Compound  Space group  Case  Method  Result
ordered In₀.₅Ga₀.₂₅Al₀.₂₅As  #82  -  r2SCAN  crystal density 5.106 g/cc; average nearest-neighbour interatomic distance 2.506 Å; length of lattice vector a 5.896 Å; lattice parameter c 11.71 Å; average distance from the As site to its 4 nearest neighbors 2.550 Å
ordered Sc₀.₅Al₀.₅N  #12  -  HSE06  crystal density 3.612 g/cc; average nearest-neighbour interatomic distance 1.965 Å; length of lattice vector a 10.53 Å; cell parameter along the b axis 3.467 Å; lattice parameter c 6.161 Å; lattice parameter β (conventional cell) 125.2 deg
MnGa₄  #229  (001) plane strained biaxially by -1%  r2SCAN  crystal density 6.497 g/cc; average nearest-neighbour interatomic distance 2.402 Å; minimum first-shell coordination distance d_min of Mn 2.402 Å; d_max from Mn to its first coordination shell 2.402 Å; lattice strain perpendicular to the (001) planes 0.665 %
NaSr2CsCl6  R3  -  r2SCAN  crystal density 2.728 g/cc; average nearest-neighbour interatomic distance 2.922 Å; length of lattice vector a 7.598 Å; lattice parameter c 19.86 Å; average distance from the Cs site to its 6 nearest neighbors 3.574 Å
ordered AuPTe₀.₅Se₁.₅  #1  -  r²SCAN+D3(BJ)  crystal density 6.928 g/cc; average nearest-neighbour interatomic distance 2.262 Å; length of lattice vector a 5.816 Å; cell parameter along the b axis 5.819 Å; lattice parameter c 6.359 Å; Te-site bond distance averaged over the first neighbor shell 2.534 Å
TiTaN  P4/nmm  -  r2SCAN  crystal density 10.62 g/cc; average nearest-neighbour interatomic distance 2.101 Å; length of lattice vector a 2.954 Å; lattice parameter c 8.706 Å; average distance from the Ti site to its 5 nearest neighbors 2.092 Å
Li₄S₃OH₄  #6  -  HSE06  crystal density 1.480 g/cc; average nearest-neighbour interatomic distance 1.505 Å; length of lattice vector a 5.283 Å; cell parameter along the b axis 5.783 Å; lattice parameter c 5.297 Å; lattice parameter β (conventional cell) 93.52 deg
ordered Ba₁.₅Sr₀.₅H₃Br  #8  -  r2SCAN  crystal density 4.398 g/cc; average nearest-neighbour interatomic distance 2.696 Å; length of lattice vector a 16.89 Å; cell parameter along the b axis 4.387 Å; lattice parameter c 7.590 Å; lattice parameter β (conventional cell) 116.7 deg